With HSE06+BSE, we obtain for LiHfIrSi (space group F4̄3m, #216) a refractive index at 589 nm with excitons of 4.300.

Calculations on Cu2ZnSiSSe3 (space group Cm) (-0.8% biaxial strain in the (001) plane) with HSE06 hybrid DFT yield a lattice constant a of 7.638 Å, a lattice constant b of 7.705 Å, a lattice constant c of 6.735 Å, a density of 4.956 g/cm³, a mean distance to the nearest neighbour of 2.269 Å and a shortest distance from Se to its first shell of neighbours of 2.288 Å.